First-principles data

Formula	Symmetry	System	Functional	Remark	Vertical PL energy, valence band hole captured by the defect at q = -3 [eV]
monoclinic HfO2	P21/c	Rh on Hf's site, net spin 1 μB at charge -2 and 0 μB at charge -3, in a metastable form at charge -3	r2SCAN	a lower electronic state was found; the host also self-traps holes; such energies were too low in their lab check	1.96